- PbTi2O5 (space group Pmmn), (100) surface, 9.3 Å film: HSE06 ⟨d_NN⟩ 1.865 Å, z_max − z_min of the slab's atomic positions 7.761 Å, closest atom–atom distance 1.669 Å
- ThAgAsO (space group P4/nmm): r²SCAN atomic volume 18.3 Å³ per atom